DFT results

We ran HSE06 on r2SCAN+rVV10 geometries on yttrium-doped tetragonal ZrO<sub>2</sub> (space group P42/nmc) with Y on 12.5% of its cation sites and compensating vacancies on 3.12% of its O sites (no applied stress, one SQS realization with cell contents Zr<sub>28</sub>Y<sub>4</sub>O<sub>62</sub>) (remark: the same calculation in r2SCAN+rVV10 missed its lab check; a more distorted form of the stress-free polar phase is lower) and found that its energy relative to the polar orthorhombic Pca2_1 phase is -42.5 meV per formula unit. When P21/c Hf<sub>0.5</sub>Zr<sub>0.5</sub>O<sub>2</sub> co-doped with 3.12% La and 3.12% Al on the cation sublattice, charge-compensated by vacancies on 1.56% of O sites (no applied stress, one SQS realization with cell contents Hf<sub>15</sub>Zr<sub>15</sub>LaAlO<sub>63</sub>) is calculated with r2SCAN+rVV10 (remark: not checked against measurements), the energy relative to the polar orthorhombic Pca2_1 phase is -20.9 meV per formula unit. When antipolar o-ZrO<sub>2</sub> (Pbca) containing 3.12% Y and 3.12% Sc on a cation basis plus compensating V_O on 1.56% of the O sublattice (no applied stress, one SQS realization with cell contents Zr<sub>30</sub>YScO<sub>63</sub>) is calculated with LDA (remark: not checked against measurements), the energy relative to the polar orthorhombic Pca2_1 phase is -9.1 meV per formula unit. We ran r2SCAN on antipolar o-ZrO<sub>2</sub> (Pbca) containing 6.25% Y and 6.25% Sc on a cation basis plus compensating V_O on 3.12% of the O sublattice (no applied stress, one SQS realization with cell contents Zr<sub>28</sub>Y<sub>2</sub>Sc<sub>2</sub>O<sub>62</sub>) (remark: not checked against measurements; a more distorted form of the stress-free polar phase is lower) and found that its energy relative to the polar orthorhombic Pca2_1 phase is -3.8 meV per formula unit. We ran r2SCAN on antipolar orthorhombic (Pbca) HfO2 with Sc on 12.5% of the cation sites and F on 6.25% of the anion sites (stress-free, one quasi-random Hf28Sc4O60F4 cell) (remark: not checked against measurements) and found that its energy relative to the polar orthorhombic Pca2_1 phase is -12.1 meV per formula unit. We ran r2SCAN on monoclinic (P21/c) ZrO2 with Sc on 6.25% of the cation sites and Ta on 6.25% of the cation sites (stress-free, one quasi-random Zr28Sc2Ta2O64 cell) (remark: not checked against measurements) and found that its energy relative to the polar orthorhombic Pca2_1 phase is -51.3 meV per formula unit. When antipolar orthorhombic (Pbca) HfO2 with Sc on 12.5% of the cation sites and Nb on 12.5% of the cation sites (stress-free, one quasi-random Hf24Sc4Nb4O64 cell) is calculated with r2SCAN+rVV10 (remark: not checked against measurements), the energy relative to the polar orthorhombic Pca2_1 phase is -17.6 meV per formula unit. When monoclinic (P21/c) ZrO2 with Be on 6.25% of the cation sites and compensating vacancies on 3.12% of the O sites (stress-free, one quasi-random Zr30Be2O62 cell) is calculated with LDA (remark: not checked against measurements), the energy relative to the polar orthorhombic Pca2_1 phase is -46.5 meV per formula unit. When antipolar o-ZrO<sub>2</sub> (Pbca) containing 12.5% La and 6.25% Ge on a cation basis plus compensating V_O on 3.12% of the O sublattice (no applied stress, one SQS realization with cell contents Zr<sub>26</sub>La<sub>4</sub>Ge<sub>2</sub>O<sub>62</sub>) is calculated with HSE06 on r2SCAN+rVV10 geometries (remark: not checked against measurements; the polar phase is strongly distorted; a more distorted form of the stress-free polar phase is lower; the antipolar phase is strongly distorted), the energy relative to the polar orthorhombic Pca2_1 phase is 2.2 meV per formula unit. When antipolar orthorhombic (Pbca) ZrO2 with Gd on 6.25% of the cation sites and Ta on 6.25% of the cation sites (stress-free, one quasi-random Zr28Gd2Ta2O64 cell) is calculated with r2SCAN (remark: not checked against measurements), the energy relative to the polar orthorhombic Pca2_1 phase is -10.4 meV per formula unit. When P21/c Hf<sub>0.5</sub>Zr<sub>0.5</sub>O<sub>2</sub> co-doped with 12.5% Al and 6.25% Ti on the cation sublattice, charge-compensated by vacancies on 3.12% of O sites (no applied stress, one SQS realization with cell contents Hf<sub>13</sub>Zr<sub>13</sub>Al<sub>4</sub>Ti<sub>2</sub>O<sub>62</sub>) is calculated with PBEsol (remark: not checked against measurements; a more distorted form of the stress-free polar phase is lower), the energy relative to the polar orthorhombic Pca2_1 phase is -69.8 meV per formula unit. We ran LDA on antipolar orthorhombic (Pbca) Hf0.5Zr0.5O2 with Ge on 3.12% of the cation sites (stress-free, one quasi-random Zr16Hf15GeO64 cell) (remark: not checked against measurements) and found that its energy relative to the polar orthorhombic Pca2_1 phase is -5.5 meV per formula unit.